Simulation summary

formula, space group, theory, result
Zr3FeCo8, R3m, r2SCAN meta-GGA, elastic stiffness constant C11 284 GPa; elastic stiffness constant C12 130 GPa; elastic stiffness constant C13 107 GPa; elastic stiffness constant C33 302 GPa; elastic stiffness constant C44 59.7 GPa; elastic stiffness constant C14 -25.0 GPa
ordered MgIn0.2Ga0.8, P4/mmm, r2SCAN meta-GGA, elastic stiffness constant C11 56.2 GPa; elastic stiffness constant C12 45.0 GPa; elastic stiffness constant C13 51.1 GPa; elastic stiffness constant C33 51.8 GPa; elastic stiffness constant C44 22.0 GPa; elastic stiffness constant C66 25.5 GPa
Sc3HfC2S2, P3m1, r2SCAN meta-GGA, elastic stiffness constant C11 290 GPa; elastic stiffness constant C12 73.9 GPa; elastic stiffness constant C13 71.0 GPa; elastic stiffness constant C33 290 GPa; elastic stiffness constant C44 105 GPa; elastic stiffness constant C14 -2.0 GPa
Ag3GaAl2, Pmmn, r2SCAN meta-GGA, elastic stiffness constant C11 139 GPa; elastic stiffness constant C12 75.3 GPa; elastic stiffness constant C13 71.6 GPa; elastic stiffness constant C22 153 GPa; elastic stiffness constant C23 60.2 GPa; elastic stiffness constant C33 167 GPa
C12H12CuN2O6, Cc, r2SCAN+rVV10, elastic stiffness constant C44 25.8 GPa; elastic stiffness constant C55 13.0 GPa; elastic stiffness constant C66 12.5 GPa; elastic stiffness constant C15 7.9 GPa; elastic stiffness constant C25 18.0 GPa; elastic stiffness constant C35 11.8 GPa
ordered LaAgGe0.5Si0.5, P-6m2, r2SCAN meta-GGA, elastic stiffness constant C11 155 GPa; elastic stiffness constant C12 59.3 GPa; elastic stiffness constant C13 45.6 GPa; elastic stiffness constant C33 106 GPa; elastic stiffness constant C44 41.4 GPa
Rb2MoCl6, R-3m, r2SCAN+U+rVV10, elastic stiffness constant C11 33.3 GPa; elastic stiffness constant C12 13.7 GPa; elastic stiffness constant C13 9.9 GPa; elastic stiffness constant C33 36.5 GPa; elastic stiffness constant C44 3.1 GPa; elastic stiffness constant C14 5.5 GPa
Mg3NiGa3, C2/m, r2SCAN meta-GGA, elastic stiffness constant C44 28.8 GPa; elastic stiffness constant C55 37.8 GPa; elastic stiffness constant C66 24.2 GPa; elastic stiffness constant C15 2.5 GPa; elastic stiffness constant C25 4.6 GPa; elastic stiffness constant C35 1.1 GPa
AgBi3O2(PO4)2, P1, r2SCAN meta-GGA, elastic stiffness constant C11 92.8 GPa; elastic stiffness constant C12 36.9 GPa; elastic stiffness constant C13 44.1 GPa; elastic stiffness constant C22 132 GPa; elastic stiffness constant C23 31.1 GPa; elastic stiffness constant C33 122 GPa
Ta5Pd2, I4/mmm, r2SCAN meta-GGA, elastic stiffness constant C11 280 GPa; elastic stiffness constant C12 187 GPa; elastic stiffness constant C13 170 GPa; elastic stiffness constant C33 274 GPa; elastic stiffness constant C44 90.0 GPa; elastic stiffness constant C66 104 GPa
BaCa2Ti2O7, I4/mmm, r2SCAN meta-GGA, elastic stiffness constant C11 289 GPa; elastic stiffness constant C12 88.0 GPa; elastic stiffness constant C13 102 GPa; elastic stiffness constant C33 281 GPa; elastic stiffness constant C44 93.4 GPa; elastic stiffness constant C66 103 GPa
Ca3Bi2Te6, R-3m, r2SCAN+rVV10, elastic stiffness constant C11 71.5 GPa; elastic stiffness constant C12 19.3 GPa; elastic stiffness constant C13 21.6 GPa; elastic stiffness constant C33 43.4 GPa; elastic stiffness constant C44 24.9 GPa; elastic stiffness constant C14 -10.4 GPa
BaRh2In2, P4/nmm, r2SCAN meta-GGA, elastic stiffness constant C11 118 GPa; elastic stiffness constant C12 50.2 GPa; elastic stiffness constant C13 69.8 GPa; elastic stiffness constant C33 111 GPa; elastic stiffness constant C44 15.8 GPa; elastic stiffness constant C66 23.2 GPa
SrGe3Se4, Pm, r2SCAN+rVV10, elastic stiffness constant C44 26.6 GPa; elastic stiffness constant C55 16.8 GPa; elastic stiffness constant C66 41.6 GPa; elastic stiffness constant C15 -4.4 GPa; elastic stiffness constant C25 4.3 GPa; elastic stiffness constant C35 1.3 GPa
RhBi2, P2_1/c, r2SCAN meta-GGA, elastic stiffness constant C46 -19.6 GPa
Ru2O5, C2/c, r2SCAN meta-GGA, elastic stiffness constant C46 -22.9 GPa